[PET-OMat-S (machine-learned potential)] TiNbRu3Ga (Amm2), +3% uniaxial strain along [001]: minimum optical phonon frequency ω_min at the Γ point (imaginary modes negative) = 113.0 1/cm
[HSE06] V6SnSb (Pm-3): computed E_gap = 0.00 eV
[LDA] Ca2Al4SeS7 (Pm, No. 6) (remark: doubtful: it includes the strain energy of another functional's geometry): formation energy = -1.48 eV atom⁻¹
[PET-OMat-S+D3(BJ) (machine-learned potential)] In2Al2GaP4As (Imm2): polycrystalline shear modulus in the Voigt-Reuss-Hill approximation = 38.47 GPa, VRH Young's modulus = 98.25 GPa, highest Γ-point phonon frequency of the simulation cell = 441.6 1/cm, formation energy referenced to the Imm2 phases of In2Al3P4As and In2Ga3P4As = -3.674 meV/atom, Poisson's ratio (Voigt–Reuss–Hill average) = 0.277, hardness (Vickers, empirical estimate) = 5.809 GPa
[HSE06] TaNb2W2Mo intermetallic (Amm2, No. 38): V/N = 16.6 Å^3/atom
[PBEsol] MgAl2GeN4 (I-42m, No. 121), ε_biax = +1.5% in the (100) plane: V/N = 11.3 Å^3/atom
[RS-DDH] SrLaZnNbO6 (P1, No. 1): computed E_gap = 5.34 eV
[LDA] Ga3BP4 (P-4m2, No. 115): average electron effective mass = 0.31 m₀
[LDA] D022 NbAl3: V/N = 15.4 Å^3/atom
[PET-MAD-S 1.6 (machine-learned potential)] Ta5Cu intermetallic (Cmmm, No. 65): polycrystalline shear modulus in the Voigt-Reuss-Hill approximation = 37.24 GPa, VRH Young's modulus = 103.7 GPa, Poisson's ratio (Voigt–Reuss–Hill average) = 0.392, longitudinal wave speed cL in a polycrystal = 3.659 km/s, S-wave velocity of the polycrystalline material = 1.540 km/s, Debye temperature from elastic wave velocities = 201.4 K
[r2SCAN] Na2TiCrS4 (P2/m): net magnetic moment μ = 0.50 μ_B/atom
[RPA@r²SCAN] CuNiH3 (Pm-3m): formation energy = 0.27 eV atom⁻¹